First-principles data

Within r²SCAN+U+rVV10, NiFe<sub>2</sub>Cl<sub>6</sub> (I-42d) is found to have a volume of 21.1 Å³ per atom.
Within r²SCAN+rVV10, Ga<sub>3</sub>Br<sub>5</sub> (Cc) is found to have a net magnetic moment of 0.00 μB per atom.
Within r²SCAN+rVV10, InNbF8 (Cmmm) is found to have a volume of 13.0 Å³ per atom.
Within r²SCAN+rVV10, ZrErSbO5 (No. 12) is found to have a density of 7.18 g/cm³ and an energy above competing phases of 55 meV/atom.
Within r²SCAN+rVV10, NaHgAs (Fddd) is found to have a shear modulus of 8 GPa and a Young's modulus of 23 GPa.
The (112) surface of Sc3HfH8 (I4/mmm) was studied in r2SCAN, where its surface energy equals 1.08 J/m².
Within r2SCAN, ScGa<sub>2</sub>N<sub>3</sub> (P3m1) is found to have a volume of 11.4 Å³ per atom.
Ba<sub>2</sub>WPN<sub>5</sub> (Pnma) was studied in r2SCAN, where its computed band gap equals 2.54 eV.
CaGaAlSe4 (P4/nbm) was studied in HSE06, where its computed band gap equals 3.29 eV.
Within r²SCAN+U, IrV<sub>2</sub>O<sub>5</sub> (P4/mmm) is found to have a density of 7.06 g/cm³, an energy above competing phases of 310 meV/atom and a states at Fermi level of 0.13 per eV per atom.
Within AMSET (on r²SCAN's bands), Cs8Pb7ZnO12 (R3) (light: 450, lifetime: 1, gap: G0W0, bands: semilocal) is found to have a mobility of electrons in the cell of 36.1 cm²/(V s) and a mobility of holes in the cell of 21.1 cm²/(V s).
Within r²SCAN+rVV10, InSb (Pnnm) is found to have a density of 5.61 g/cm³, an energy above competing phases of 93 meV/atom, a cohesive energy of 2.83 eV/atom and a states at Fermi level of 0.00 per eV per atom. Experiment gives InSb (F-43m) a cohesive energy of 128.5 kcal/mol. Experiment gives InSb (cubic, F-43m) a density of 5.775 g/cm³ (300 K).
Within r2SCAN, Y$_{2}$Gd$_{2}$LaCaKO$_{5}$Cl$_{6}$ (Cm) is found to have a shear modulus of 16 GPa and a Young's modulus of 42 GPa.
Within r2SCAN, the (0001) surface of YNi2Al3 (P6/mmm) (no spin) is found to have a surface energy of 1.80 J/m².
Mo<sub>2</sub>SiO<sub>7</sub> (P2) was studied in r²SCAN+rVV10, where its formation energy equals -2.35 eV per atom.
Rh(BF<sub>4</sub>)F<sub>2</sub> (P-1) was studied in r²SCAN+rVV10, where its net magnetic moment equals 0.00 μB per atom.